Computed values

Compound	Symmetry	Case	Theory	Remark	Migration energy for three-dimensional diffusion [eV]
Mo	Im-3m	Mo migration by the vacancy mechanism, self-diffusion	PBEsol on r²SCAN geometries	not checked against measurements	1.23